r²SCAN+rVV10+SOC gives Pt_Ge in orthorhombic perovskite ZnGeO3 (1 in 8) a substitution energy of 3.8 eV. WC predicts that V_N^0 (5-fold site) in Zr5N5O2 (C2/m) (36-atom cell, from the pure elements) (remark: doubtful: it includes the strain energy of another functional's geometry) has a defect formation energy of 3.9 eV.